{"compound": "HfTi2SiC4", "space_group": "P3m1", "system": "(11-20) facet, 8.4 Å thick film", "method": "DFT (PBEsol)", "conduction band minimum below the vacuum level [eV]": 3.2}
{"compound": "NiBi2F8", "system": "neutral Bi vacancy (V_{Bi}) in a sheet, supercell of 33 atoms", "method": "HISS", "remark": "doubtful", "conduction band minimum below the vacuum level [eV]": 8.1}
{"compound": "zircon-type scandium vanadate", "space_group": "I41/amd", "system": "(1 1 0) facet, 12.0 Å thick film", "method": "vdW-DF3-opt2", "conduction band minimum below the vacuum level [eV]": 5.4}
{"compound": "silver metaborate (AgBO2)", "space_group": "C2/c", "system": "(0 0 1) facet, 9.5 Å thick film", "method": "DFT (PBEsol)", "conduction band minimum below the vacuum level [eV]": 4.4}
{"compound": "magnesium sulfate (MgSO4)", "space_group": "I41/amd", "system": "(1 1 0) facet, 11.6 Å thick film", "method": "HSE06 hybrid DFT", "conduction band minimum below the vacuum level [eV]": 2.1}
{"compound": "vanadium(III) oxychloride (VOCl)", "space_group": "Pmmn", "system": "free-standing 2D crystal, 2-layer stack", "method": "r2SCAN+D3(BJ)", "conduction band minimum below the vacuum level [eV]": 5.5}
{"compound": "strontium nitride hydride (Sr2NH)", "space_group": "R-3m", "system": "(11-20) facet, 13.2 Å thick film", "method": "HSE06 hybrid DFT", "conduction band minimum below the vacuum level [eV]": 1.2}
{"compound": "Li2BaCaP2", "space_group": "P-3m1", "system": "(11-20) facet, 8.8 Å thick film", "method": "SCAN+rVV10", "conduction band minimum below the vacuum level [eV]": 2.0}
{"compound": "CdZn2Se3", "space_group": "Cc", "system": "(010) surface, 6.1 Å film", "method": "DFT (PBEsol)", "conduction band minimum below the vacuum level [eV]": 3.9}
{"compound": "ruthenium(III) iodide (RuI3)", "space_group": "P-31m", "system": "free-standing 2D crystal, number of layers: 1", "method": "rVV10", "conduction band minimum below the vacuum level [eV]": 5.3}
{"compound": "Ga5NAs4", "space_group": "Imm2", "system": "(1 0 0) facet, 5.8 Å thick film", "method": "DFT (PBEsol)", "conduction band minimum below the vacuum level [eV]": 4.7}
{"compound": "ScCrO3", "space_group": "Pnma", "system": "(001) surface, 5.0 Å film", "method": "HSE06 hybrid DFT", "remark": "not the ground state", "conduction band minimum below the vacuum level [eV]": 3.1}
{"compound": "Ag2HgGeSe4", "space_group": "I-42m", "system": "(1 0 0) facet, 5.9 Å thick film", "method": "HISS+SOC", "conduction band minimum below the vacuum level [eV]": 4.3}
{"compound": "stannite Cu2HgSiTe4", "system": "(1 0 0) facet, 15.2 Å thick film", "method": "DFT (PBEsol)", "conduction band minimum below the vacuum level [eV]": 4.7}
{"compound": "Li2SeI6", "space_group": "R-3", "system": "free-standing 2D crystal, 3-layer stack", "method": "r2SCAN+D4", "conduction band minimum below the vacuum level [eV]": 4.6}
{"compound": "KTlCl4", "space_group": "I41/a", "system": "(1 0 1) facet, 12.6 Å thick film", "method": "HSE06 hybrid DFT", "conduction band minimum below the vacuum level [eV]": 4.1}